{"formula": "Cs₂TaNbO₆", "sg": "No. 160", "xc": "PBEsol", "static dielectric constant": 16.0}
{"formula": "TaNbN", "sg": "P4/nmm", "xc": "r2SCAN", "mean atomic volume [Å^3/atom]": 13.1}
{"formula": "Te₂P₂S", "sg": "No. 166", "xc": "LDA", "second-order elastic constant C13 [GPa]": 20.63, "second-order elastic constant C33 [GPa]": 48.47, "second-order elastic constant C44 [GPa]": 17.96, "Poisson's ratio (Voigt–Reuss–Hill average)": 0.229}
{"formula": "NaGaAs", "sg": "No. 12", "xc": "PET-MAD-S 1.6 (machine-learned potential)", "lowest Γ-point phonon frequency excluding acoustic modes (imaginary reported as negative) [1/cm]": 84.06}
{"formula": "InGa₃AlAs₂Sb₃", "sg": "No. 8", "case": "P = 4.5 GPa", "xc": "r2SCAN", "remark": "without LO-TO splitting", "highest phonon wavenumber at q = 0 (without LO–TO splitting) [1/cm]": 353}
{"formula": "ZrNbMoIr", "sg": "F-43m", "xc": "r2SCAN", "enthalpy of formation [eV atom⁻¹]": -0.49}
{"formula": "As4S5", "sg": "P21", "xc": "PET-OMAD-S+D3(BJ) (machine-learned potential)", "Hill shear modulus [GPa]": 13.60, "VRH Young's modulus [GPa]": 33.31, "Poisson's ratio (Voigt–Reuss–Hill average)": 0.225}
{"formula": "Li₄NCl", "sg": "No. 166", "case": "+1% (0001) biaxial strain, out-of-plane dimension fixed", "xc": "LDA", "calculated Eg [eV]": 1.66}